Calculated properties

Compound & Space group & Method & Formation energy per atom [eV/atom] \\
\hline
KO8P2Ta & C2/m, #12 & r²SCAN+rVV10 & -2.69 \\
AsClTe & P2_1/c, #14 & r²SCAN+D4 & -0.36 \\
MgGa4N4 & R-3m & HSE06 hybrid DFT & -0.50 \\
Li2MnF6 & P321 & r²SCAN+U & -2.90 \\
C3Li2N6Zr & R-3c, #167 & r²SCAN+D4 & -0.73 \\
AuSbTe & C2/m, #12 & r2SCAN meta-GGA & -0.10 \\
La2Ni2Cl & C2/m & r2SCAN meta-GGA & -1.01 \\
GeNiS & R3, #146 & r2SCAN meta-GGA & -0.40 \\